DFT results

compound; symmetry; case; theory; remark; base-10 logarithm of the number of vacancies per host atom needed to bind half of the hydrogen atoms at 100 °C; base-10 logarithm of the number of vacancies per host atom needed to bind half of the hydrogen atoms at 400 °C; base-10 logarithm of the number of vacancies per host atom needed to bind half of the hydrogen atoms at 800 °C
Pd; Fm3̄m; H–vacancy complex; r2SCAN; "not checked against measurements; run without spin, though r2SCAN would give the crystal moments"; -2.3; -1.1; -0.5
TiN; Fm3̄m; H bound to the Ti vacancy; r2SCAN; not checked against measurements; -25.1; -14.3; -9.3
TiC; Fm3̄m; H bound to the C vacancy; r2SCAN+rVV10 on rescaled r2SCAN geometries; not checked against measurements; -28.1; -15.5; -9.7
Ta₂N; P3̄1m; H bound to the Ta vacancy; RPBE on rescaled r2SCAN geometries; not checked against measurements; -8.7; -4.9; -3.1
AlNi₃; Pm3̄m; H bound to the Ni vacancy; r2SCAN+rVV10 on rescaled r2SCAN geometries; "not checked against measurements; run without spin, though r2SCAN would give the crystal moments"; -4.8; -3.1; -2.3
MoP; P-6m2; H trapped at a vacancy of P; r2SCAN+rVV10 on rescaled r2SCAN geometries; not checked against measurements; -12.8; -7.5; -5.1
MoC; P6̄m2; H bound to the C vacancy; r2SCAN; not checked against measurements; -10.1; -5.8; -3.9
Pd₂Si; P6̄2m; H bound to the Pd vacancy, energetically most favorable Pd site; PBEsol on rescaled r2SCAN geometries; not checked against measurements; -4.4; -2.3; -1.2
AlTi₂C; P6₃/mmc; H bound to the Al vacancy; PBEsol on rescaled r2SCAN geometries; not checked against measurements; -9.1; -5.1; -3.3
AlTa₂C; P6₃/mmc; H bound to the Al vacancy; PBEsol on rescaled r2SCAN geometries; not checked against measurements; -15.6; -8.7; -5.5